Computed values

| Compound | Symmetry | System | Method | Remark | Result |
|---|---|---|---|---|---|
| gallium orthovanadate (GaVO4) | I-4 | at 6 GPa | GAM | - | lowest q = 0 optical phonon frequency ν_opt (minus sign if imaginary) 147.8 cm^-1 |
| purple plague (AuAl2) | Fm-3m | biaxial ε∥ = +2.4%, (001) plane | DFT (LDA) | without LO-TO splitting | ω_max(Γ) 292 cm^-1 |
| Sc2Ag3 | I4/mmm | at 10 GPa | hybrid DFT (HSE06) | - | electronic DOS in a window of about ±0.2 eV centered on the Fermi energy 0.455 states/eV per atom |
| MgHg4S5 | R3m | - | PET-OMAD-S (machine-learned potential) | - | cell volume per atom 24.7 A^3/atom |
| Nb2NiSi2 | Immm | - | hybrid DFT (HSE06) | without LO-TO splitting | ω_max(Γ) 494 cm^-1 |
| Sc6Sn2C | Fm-3m | fixed Sc6Sn2O cell | DFT (LDA) | - | electronic DOS in a window of about ±0.2 eV centered on the Fermi energy 0.923 states/eV per atom |
| TaMoGe2Si2 | Amm2 | - | hybrid DFT (HSE06) | - | electronic DOS in a window of about ±0.2 eV centered on the Fermi energy 0.227 states/eV per atom |
| LiGeNO | Pmmn | - | DFT (r2SCAN) | - | lowest q = 0 optical phonon frequency ν_opt (minus sign if imaginary) 191.0 cm^-1 |
| CrCu3Se4 | P-43m | - | DFT (r2SCAN) | - | electronic DOS in a window of about ±0.4 eV centered on the Fermi energy 0.384 states/eV per atom; degree of spin polarisation around EF 58.20 %; largest single-site spin moment (m_max) 1.846 Bohr magnetons |
| Ag2MgGeS2Te2 | Fmm2 | - | HISS | - | cell volume per atom 26.7 A^3/atom |
| La2ScSnN | P4/mmm | - | DFT (PBEsol) | - | C44 58.00 GPa; direction-averaged Drude plasma frequency 3.302 eV; in-plane Drude plasma frequency 3.113 eV; unscreened plasma frequency along c 3.651 eV; direction-averaged ρλ 14.28 10⁻¹⁶ Ω m²; basal-plane resistivity scaling figure of merit (ρ0λ) 15.22 10⁻¹⁶ Ω m² |
| Hf2Sn3S10 | P-3m1 | - | r2SCAN+D3(BJ) | - | cell volume per atom 22.7 A^3/atom |